## BaCd2O2S2Sr (space group P3m1, #156)
DFT-r2SCAN results
effective mass of electrons: 0.27 m0

## Be<sub>3</sub>HgS<sub>4</sub> (space group P-43m, no. 215)
DFT-r2SCAN results
effective mass of electrons: 0.22 m0

## Mg2ZnS2Se (space group Cmc21)
HSE12 results
effective mass of electrons: 0.23 m0

## KPSeTe (space group Cc, no. 9)
DFT-PBEsol results
remark: doubtful
effective mass of electrons: 1.45 m0

## Cl<sub>6</sub>CsIn<sub>2</sub>Y (space group R3, no. 146)
HISS results
effective mass of electrons: 1.10 m0

## Cl<sub>5</sub>FNa<sub>2</sub>Sn (space group Cm, no. 8)
DFT-r2SCAN results
effective mass of electrons: 0.65 m0

## CuK<sub>5</sub>O<sub>2</sub>Te (space group P4/mmm, no. 123)
DFT-PBEsol results
effective mass of electrons: 0.57 m0

## Cl<sub>6</sub>CuNa<sub>2</sub>Rh (space group R3, no. 146)
mBEEF results
effective mass of electrons: 2.30 m0

## In<sub>2</sub>N<sub>3</sub>Sc (space group Immm, no. 71)
TM results
effective mass of electrons: 0.13 m0

## AuBa<sub>2</sub>InO<sub>4</sub> (space group P4/mmm, no. 123)
SCAN results
effective mass of electrons: 0.30 m0

## ordered K<sub>0.75</sub>Rb<sub>0.25</sub>ClF (space group Amm2, no. 38)
DFT-r2SCAN results
effective mass of electrons: 1.70 m0

## K2ZnPbO4 (space group P2/m)
EV93 results
effective mass of electrons: 0.40 m0

## ordered Ga<sub>0.25</sub>Sc<sub>0.5</sub>Al<sub>0.25</sub>N (space group Cm, no. 8)
rVV10 results
effective mass of electrons: 0.42 m0

## AlSSbSi (space group P3m1, no. 156)
HSE06+D3(BJ) results
effective mass of electrons: 0.41 m0

## SrMgTe2 (space group R-3m)
rMGGAC results
effective mass of electrons: 0.39 m0

## AlN<sub>3</sub>ScY (space group P3m1, no. 156)
N12 results
remark: doubtful: the gap is so narrow that the bands may be inverted
effective mass of electrons: 0.27 m0